Calculated properties

1. InGaZnO₄ with an amorphous structure, O atom (bonded to 3 In and 1 Zn; 3.51 Å from the defect) at an O vacancy holding two H (charge 0; as two H on metals; the missing O was bonded to 1 In and 2 Ga; nearest metals Ga at 2.0 Å, Ga at 2.0 Å, In at 2.4 Å, Zn at 2.9 Å and Zn at 3.0 Å): LAK on r2SCAN geometries (remark: such values missed their lab check; a learned potential made the glass) C_Q(¹⁷O) -2.98 MHz
2. amorphous 1:2:1 indium-gallium-zinc oxide, O atom (bonded to 2 Ga and 1 Zn; 3.36 Å from the defect) at an O vacancy holding one H (charge +1; as H on metal; the missing O was bonded to 1 Ga and 3 Zn; nearest metals Zn at 1.7 Å, Zn at 1.9 Å, Zn at 2.1 Å, Ga at 2.7 Å and In at 3.5 Å): LAK on r2SCAN geometries (remark: such values missed their lab check; a learned potential made the glass) C_Q(¹⁷O) 4.88 MHz
3. amorphous InZnO_x (In/Zn = 1/1), O atom (bonded to 2 In and 2 Zn; 1.71 Å from the defect) at an O vacancy holding two H (charge +2; as one H on metal and a hydroxyl; the missing O was bonded to 4 In; nearest metals In at 2.0 Å, In at 2.1 Å, In at 2.4 Å, In at 2.6 Å and In at 3.5 Å): LAK on r2SCAN geometries (remark: such values missed their lab check; a learned potential made the glass) C_Q(¹⁷O) -2.78 MHz
4. amorphous 4:1:1 indium-gallium-zinc oxide, O atom (bonded to 2 In and 1 Ga at 1.85 to 2.19 Å), sample 2, generated by quenching, no defect introduced: HSE06 on r2SCAN geometries (remark: such values missed their lab check; a learned potential made the glass) C_Q(¹⁷O) 4.81 MHz
5. amorphous 5:1:3 indium-gallium-zinc oxide, O atom (bonded to 3 In at 2.11 to 2.16 Å), sample 1, generated by quenching, no defect introduced: r2SCAN with semicore states (remark: such values missed their lab check; a learned potential made the glass) C_Q(¹⁷O) 2.27 MHz
6. amorphous In-Ga-Zn oxide (In:Ga:Zn = 1:3:6), O atom (bonded to 1 In and 2 Zn at 1.97 to 2.11 Å), defect-free, quenched sample 3: HSE06 on r2SCAN geometries (remark: such values missed their lab check; a learned potential made the glass) C_Q(¹⁷O) 4.80 MHz
7. amorphous 10:1:1 indium-gallium-zinc oxide, O atom (bonded to 2 In and 2 Zn; 2.97 Å from the defect) at interstitial H (charge +1; as a hydroxyl; nearest metals Zn at 2.2 Å, In at 2.5 Å, In at 2.6 Å, In at 2.7 Å and In at 2.9 Å): HSE06 on r2SCAN geometries (remark: such values missed their lab check; a learned potential made the glass) C_Q(¹⁷O) 1.93 MHz
8. amorphous 1:1:4 indium-gallium-zinc oxide, O atom (bonded to 4 Zn; 3.21 Å from the defect) at an O vacancy holding one H (charge +1; as H on metal; the missing O was bonded to 1 In, 1 Ga and 2 Zn; nearest metals Ga at 1.9 Å, Zn at 2.0 Å, In at 2.5 Å, Zn at 2.6 Å and Zn at 3.3 Å): DFT-r2SCAN (remark: such values missed their lab check; a learned potential made the glass) C_Q(¹⁷O) -2.43 MHz, electric-field-gradient (EFG) asymmetry η 0.62
9. amorphous In-Ga oxide (In:Ga = 1:1), O atom (bonded to 1 In and 2 Ga at 1.83 to 2.09 Å), defect-free, quenched sample 3: HSE06 on r2SCAN geometries (remark: such values missed their lab check; a learned potential made the glass) C_Q(¹⁷O) 5.97 MHz
10. amorphous 3:1:1 indium-gallium-zinc oxide, O atom (bonded to 3 In and 1 Zn; 3.69 Å from the defect) at an O vacancy holding one H (charge -1; as H on metal; the missing O was bonded to 2 In and 1 Zn; nearest metals In at 1.6 Å, In at 2.1 Å, In at 2.2 Å, Zn at 2.6 Å and Zn at 3.1 Å): LAK on r2SCAN geometries (remark: such values missed their lab check; a learned potential made the glass; it may ionize in a larger cell; metals trap two of the electrons, and in HSE06 such forms are almost never as stable as charge +1) C_Q(¹⁷O) 2.80 MHz
11. amorphous 1:3:2 indium-gallium-zinc oxide, O atom (bonded to 1 In and 2 Ga; 3.97 Å from the defect) at an O vacancy holding two H (charge +2; as one H on metal and a hydroxyl; the missing O was bonded to 1 Ga and 3 Zn; nearest metals Ga at 1.7 Å, Zn at 2.1 Å, Zn at 2.2 Å, Zn at 2.7 Å and Ga at 3.0 Å): HSE06 on r2SCAN geometries (remark: such values missed their lab check; a learned potential made the glass; includes a lasting rearrangement of the glass) C_Q(¹⁷O) 5.97 MHz
12. amorphous InGaO_x (In/Ga = 2/1), O atom (bonded to 4 In at 2.08 to 2.32 Å), sample 2, generated by quenching, no defect introduced: r2SCAN with semicore states (remark: such values missed their lab check; a learned potential made the glass) C_Q(¹⁷O) -2.09 MHz
13. amorphous In-Ga-Zn oxide (In:Ga:Zn = 2:1:1), O atom (bonded to 2 In and 1 Ga at 1.86 to 2.18 Å), defect-free, quenched sample 3: LAK on r2SCAN geometries (remark: such values missed their lab check; a learned potential made the glass) C_Q(¹⁷O) -4.33 MHz
14. amorphous 1:1:2 indium-gallium-zinc oxide, O atom (bonded to 1 Ga and 3 Zn at 1.87 to 2.13 Å), sample 5, generated by quenching, no defect introduced: DFT-r2SCAN (remark: such values missed their lab check; a learned potential made the glass) C_Q(¹⁷O) 3.51 MHz, electric-field-gradient (EFG) asymmetry η 0.85
15. amorphous InZnO_x (In/Zn = 1/5), O atom (bonded to 4 Zn; 3.49 Å from the defect) at an O vacancy (charge 0; the missing O was bonded to 4 Zn; nearest metals Zn at 1.5 Å, Zn at 1.8 Å, Zn at 2.0 Å, Zn at 2.4 Å and Zn at 3.2 Å): LAK on r2SCAN geometries (remark: such values missed their lab check; a learned potential made the glass) C_Q(¹⁷O) 3.00 MHz
16. amorphous In-Ga oxide (In:Ga = 3:1), O atom (bonded to 3 In and 1 Ga; to 3 In without the defect; 3.04 Å from the defect) at an O vacancy holding one H (charge -1; as H on metal; the missing O was bonded to 3 In and 1 Ga; nearest metals In at 2.1 Å, Ga at 2.2 Å, In at 2.5 Å, In at 2.7 Å and In at 3.7 Å): HSE06 on r2SCAN geometries (remark: such values missed their lab check; a learned potential made the glass; it may ionize in a larger cell; metals trap two of the electrons, and in HSE06 such forms are almost never as stable as charge +1) C_Q(¹⁷O) -3.18 MHz
17. amorphous In-Ga-Zn oxide (In:Ga:Zn = 2:1:2), O atom (bonded to 1 In, 1 Ga and 1 Zn; 3.75 Å from the defect) at interstitial H (charge -1; as a hydroxyl; nearest metals Zn at 2.3 Å, Ga at 2.5 Å, Ga at 2.5 Å, Zn at 2.6 Å and Zn at 2.8 Å): HSE06 on r2SCAN geometries (remark: such values missed their lab check; a learned potential made the glass; metals trap two of the electrons, and in HSE06 such forms are almost never as stable as charge +1) C_Q(¹⁷O) 4.39 MHz
18. amorphous In-Zn oxide (In:Zn = 2:1), O atom (bonded to 3 In and 1 Zn at 1.96 to 2.56 Å), defect-free, quenched sample 2: r2SCAN with semicore states (remark: such values missed their lab check; a learned potential made the glass) C_Q(¹⁷O) 2.28 MHz
19. amorphous Ga2O3, O atom (bonded to 3 Ga; 2.70 Å from the defect) at an O vacancy (charge 0; the missing O was bonded to 3 Ga; nearest metals Ga at 1.3 Å, Ga at 1.8 Å, Ga at 1.9 Å, Ga at 3.2 Å and Ga at 3.4 Å): LAK on r2SCAN geometries (remark: such values missed their lab check; a learned potential made the glass; includes a lasting rearrangement of the glass) C_Q(¹⁷O) 4.83 MHz
20. amorphous 2:1:3 indium-gallium-zinc oxide, O atom (bonded to 3 In and 1 Zn; to 2 In, 1 Ga and 1 Zn without the defect; 3.37 Å from the defect) at interstitial H (charge +1; as a hydroxyl; nearest metals Zn at 2.4 Å, Zn at 2.4 Å, In at 2.7 Å, In at 2.8 Å and In at 2.8 Å): DFT-r2SCAN (remark: such values missed their lab check; a learned potential made the glass) C_Q(¹⁷O) 1.49 MHz, electric-field-gradient (EFG) asymmetry η 0.65
21. amorphous GaZnO_x (Ga/Zn = 1/5), O atom (bonded to 4 Zn; 3.05 Å from the defect) at an O vacancy (charge +2; the missing O was bonded to 4 Zn; nearest metals Zn at 2.1 Å, Zn at 2.3 Å, Zn at 2.3 Å, Zn at 2.4 Å and Zn at 2.9 Å): HSE06 on r2SCAN geometries (remark: such values missed their lab check; a learned potential made the glass) C_Q(¹⁷O) 1.74 MHz
22. In₂O₃ with an amorphous structure, O atom (bonded to 4 In at 2.18 to 2.31 Å) (the higher in coupling of 2 such), sample 4, generated by quenching, no defect introduced: LAK on r2SCAN geometries (remark: such values missed their lab check; a learned potential made the glass) C_Q(¹⁷O) 2.70 MHz
23. amorphous In-Ga-Zn oxide (In:Ga:Zn = 4:2:3), O atom (bonded to 2 In and 1 Ga; 2.46 Å from the defect) at an O vacancy (charge +2; the missing O was bonded to 1 In, 2 Ga and 1 Zn; nearest metals In at 2.2 Å, Ga at 2.2 Å, Ga at 2.4 Å, Zn at 3.1 Å and Ga at 3.2 Å): HSE06 on r2SCAN geometries (remark: such values missed their lab check; a learned potential made the glass; the structure isn't a minimum in HSE06) C_Q(¹⁷O) 5.95 MHz
24. amorphous 2:2:1 indium-gallium-zinc oxide, O atom (bonded to 2 Ga; to 1 In and 2 Ga without the defect; 3.38 Å from the defect) at interstitial H (charge -1; as a hydroxyl; nearest metals In at 2.6 Å, In at 2.8 Å, In at 2.9 Å, Ga at 3.0 Å and In at 3.1 Å): HSE06 on r2SCAN geometries (remark: such values missed their lab check; a learned potential made the glass; the structure isn't a minimum in HSE06; metals trap two of the electrons, and in HSE06 such forms are almost never as stable as charge +1; includes a lasting rearrangement of the glass) C_Q(¹⁷O) -4.57 MHz
25. amorphous InZnO_x (In/Zn = 5/1), O atom (bonded to 4 In at 2.10 to 2.38 Å), sample 1, generated by quenching, no defect introduced: HSE06 on r2SCAN geometries (remark: such values missed their lab check; a learned potential made the glass) C_Q(¹⁷O) 2.17 MHz
26. amorphous InZnO_x (In/Zn = 1/2), O atom (bonded to 1 In and 3 Zn at 1.94 to 2.12 Å) (the 3rd highest in coupling of 3 such), sample 1, generated by quenching, no defect introduced: HSE06 on r2SCAN geometries (remark: such values missed their lab check; a learned potential made the glass) C_Q(¹⁷O) -2.25 MHz
27. amorphous 3:1:2 indium-gallium-zinc oxide, O atom (neighbours Zn at 1.94 Å (which has 4 O), In at 2.16 Å (7 O), In at 2.20 Å (6 O), In at 2.20 Å (7 O); 3.12 Å from the defect) at an O vacancy holding one H (charge +1; as H on metal; the missing O was bonded to 2 In, 1 Ga and 1 Zn; nearest metals Zn at 1.8 Å, In at 2.0 Å, In at 2.1 Å, Ga at 2.8 Å and Ga at 3.5 Å): LAK on r2SCAN geometries (remark: such values missed their lab check; a learned potential made the glass) C_Q(¹⁷O) 1.16 MHz, electric-field-gradient (EFG) asymmetry η 0.54
28. amorphous 1:4:1 indium-gallium-zinc oxide, O atom (bonded to 1 In and 2 Ga at 1.86 to 2.19 Å), sample 2, generated by quenching, no defect introduced: DFT-r2SCAN (remark: such values missed their lab check; a learned potential made the glass) C_Q(¹⁷O) 6.49 MHz, electric-field-gradient (EFG) asymmetry η 0.24